First-principles data

compound, system, functional, remark, 0 K thermochemical limit for the reaction [eV]
the gas-phase dissociative ionization e⁻ + VH3 → VH2⁺ (rearranged) + H + 2 e⁻, -, B2GP-PLYP-D3(BJ)//ωB97X-D3(BJ), not checked against measurements; an electronic state is unsure, 8.75
the gas-phase dissociative ionization e⁻ + OCH2CF3 → CF3CHO⁺ + H + 2 e⁻, "parent molecule: 2,2,2-trifluoroethoxyl radical", B2GP-PLYP-D3(BJ)//ωB97X-D3(BJ), not checked against measurements, 12.07
electron-attachment-induced dissociation of gaseous PtBr into Pt⁻ and a neutral bromine atom, -, B2GP-PLYP-D3(BJ)//ωB97X-D3(BJ), "not checked against measurements; includes a large, rough spin-orbit shift", 0.89
dissociative ionization of gaseous Pt(CO)2(PF3) by electron impact to give Pt(CO)(PF3) + CO⁺ + 2 e⁻, -, r2SCAN-D4//ωB97X-D3(BJ), not checked against measurements, 15.23
the gas-phase dissociative electron attachment e⁻ + SeMe(SMe) → Se(SMe)⁻ + CH3, -, ωB97M-V//ωB97X-D3(BJ), not checked against measurements, 0.49
the gas-phase dissociative ionization e⁻ + CoClBr → CoCl + Br⁺ + 2 e⁻, -, PBE0-D3(BJ)//ωB97X-D3(BJ), not checked against measurements, 15.45
gas-phase electron-impact dissociative ionization FeS + e⁻ → Fe⁺ + S + 2e⁻, -, PBE0-D3(BJ)//ωB97X-D3(BJ), not checked against measurements; a ground state's spin is unsure, 11.04
gas-phase dissociative electron attachment e⁻ + Al(CH2SiMe3)Cl2 → Al(CH2SiMe3)Cl + Cl⁻, -, B2GP-PLYP-D3(BJ)//ωB97X-D3(BJ), not checked against measurements, 1.53
NO(g) + e⁻ → N(g) + O⁻(g), -, r2SCAN-D4//ωB97X-D3(BJ), not checked against measurements, 4.97
the gas-phase dissociative electron attachment e⁻ + CHClBr2 → CClBr2 + H⁻, -, B2GP-PLYP-D3(BJ)//ωB97X-D3(BJ), not checked against measurements, 3.36
capture of a free electron by vapor-phase InCl(NH2)2 with dissociation to InCl(NH2)⁻ + NH2, -, PBE0-D3(BJ)//ωB97X-D3(BJ), not checked against measurements, 0.39
gas-phase EI fragmentation CrOBr2 + e⁻ → [CrBr2]⁺ + O + 2e⁻, -, CCSD(T)//ωB97X-D3(BJ), not checked against measurements; some of this molecule's thresholds have a large triples correction; spin-contaminated, 14.35
gas-phase dissociative electron attachment e⁻ + GeH(OMe)2 → GeH(OMe)⁻ + OCH3, -, ωB97M-V//ωB97X-D3(BJ), not checked against measurements, 1.46
process SbI2(g) + e⁻ → SbI(g) + I⁺(g) + 2e⁻, -, PBE0-D3(BJ)//ωB97X-D3(BJ), not checked against measurements, 12.48
gas-phase ion-pair formation e⁻ + GeH2(NMe3) → GeH(NMe3)⁺ + H⁻ + e⁻, -, ωB97M-V//ωB97X-D3(BJ), not checked against measurements, 8.17
the gas-phase dissociative electron attachment e⁻ + BH(OMe)2 → BH(OMe)⁻ + OCH3, -, B2GP-PLYP-D3(BJ)//ωB97X-D3(BJ), not checked against measurements, 5.80
the gas-phase dissociative electron attachment e⁻ + MoCl3(NCMe) → MoCl3⁻ + MeCN, NCMe: acetonitrile, r2SCAN-D4//ωB97X-D3(BJ), not checked against measurements, -1.45
dissociative ionization of gaseous MnH(CO)4 by electron impact to give MnH(CO)3 + CO⁺ + 2 e⁻, -, ωB97M-V//ωB97X-D3(BJ), not checked against measurements; the double hybrid and the other functionals disagree; a ground state's spin is unsure, 15.55
gas-phase EI fragmentation pathway Si(CF3)Cl + e⁻ → [SiCl]⁺ + CF3 + 2e⁻, -, ωB97M-V//ωB97X-D3(BJ), not checked against measurements, 10.17
gas-phase dissociative electron attachment e⁻ + AsCl2(NHtBu) → AsCl2 + NHtBu⁻, -, PBE0-D3(BJ)//ωB97X-D3(BJ), not checked against measurements, 2.13
gas-phase dissociative electron attachment e⁻ + SiCl4(PMe3) → SiCl3(PMe3) + Cl⁻, -, B2GP-PLYP-D3(BJ)//ωB97X-D3(BJ), not checked against measurements, 0.63
process SiH(NH2)(g) + e⁻ → Si(NH2)(g) + H⁺(g) + 2e⁻, -, B2GP-PLYP-D3(BJ)//ωB97X-D3(BJ), not checked against measurements, 16.69
gas-phase dissociative ionization e⁻ + Al(iBu)Cl2 → AlCl2 + iBu⁺ (rearranged) + 2 e⁻, -, PBE0-D3(BJ)//ωB97X-D3(BJ), not checked against measurements, 9.70
the gas-phase dissociative electron attachment e⁻ + BH2(NEtMe) → BH(NEtMe)⁻ + H, -, PBE0-D3(BJ)//ωB97X-D3(BJ), not checked against measurements, 4.54
reaction TaCl4(OH)(g) + e⁻ → TaCl4(g) + OH⁻(g), -, B2GP-PLYP-D3(BJ)//ωB97X-D3(BJ), not checked against measurements, 2.70
the gas-phase dissociative electron attachment e⁻ + AlH2(NCO) → AlH(NCO) + H⁻, -, B2GP-PLYP-D3(BJ)//ωB97X-D3(BJ), not checked against measurements, 3.01
the gas-phase dissociative ionization e⁻ + SbH2I → SbHI + H⁺ + 2 e⁻, -, CCSD(T)//ωB97X-D3(BJ), not checked against measurements, 16.26
gas-phase dissociative ionization e⁻ + AlMe(SiMe3) → Al(SiMe3) + CH3⁺ + 2 e⁻, -, PBE0-D3(BJ)//ωB97X-D3(BJ), not checked against measurements, 12.31
gas-phase dissociative ionization e⁻ + LaCp3 → LaCp2⁺ + Cp + 2 e⁻, -, ωB97M-V//ωB97X-D3(BJ), not checked against measurements, 8.91
gas-phase dissociative electron attachment e⁻ + BH(NMe2)2 → BH(NMe2) + NMe2⁻, -, PBE0-D3(BJ)//ωB97X-D3(BJ), not checked against measurements, 4.24
gas-phase dissociative ionization e⁻ + AsH(NHMe)2 → AsH(NHMe)⁺ + NHMe + 2 e⁻, -, B2GP-PLYP-D3(BJ)//ωB97X-D3(BJ), not checked against measurements, 9.52
process NbFCl3(g) + e⁻ → NbFCl2(g) + Cl⁺(g) + 2e⁻, -, CCSD(T)//ωB97X-D3(BJ), not checked against measurements, 16.92